Simulation summary

InAsTe3 [C2/m]
functional: HSE06
volume: 36 Å3/atom

BaAg3Al5 [Cmcm]
functional: r2SCAN
crystal density: 5.27 g/cm3
E_compound − E_competing phases: 14 meV per atom
cohesive energy (E_coh): 3.38 eV/atom
density of states at the Fermi level: 0.31 per eV per atom

Ti2ReHg [P4/mmm]
functional: r2SCAN+rVV10
crystal density: 12.13 g/cm3
E_compound − E_competing phases: -13 meV per atom
cohesive energy (E_coh): 4.98 eV/atom
density of states at the Fermi level: 0.67 per eV per atom

delta-gallium selenide
functional: r2SCAN+D4
magnetization M: 0.0 Bohr magnetons per atom